r2SCAN meta-GGA run on IrSi (space group No. 62), zinc hopping between interstitial positions, b is the shortest and c the longest lattice vector (remark: not checked against measurements) finished: energy barrier for migration parallel to [010] = 0.40 eV, migration energy in the (100) plane = 0.92 eV, barrier to long-range 3D migration = 1.26 eV, solution energy at the highest saddle point, relative to bulk Zn = 2.49 eV